## a regular Si-Si bond with added S near the interface of SiO2 on Si0.75Ge0.25(001) strained to Si, 1.6 Å into the Si0.75Ge0.25 from interface 1
r2SCAN results
remark: one site in one model; shallow levels aren't counted
charge state stable throughout the band gap of Si0.75Ge0.25: 0.00 e